DFT results

Compound	Symmetry	Method	Volume [Å³ per atom]
hexagonal Ga2C	P63/mmc	PBEsol	14
tetragonal HfRuN	P4/nmm	PET-MAD-S 1.6 (machine-learned potential)	12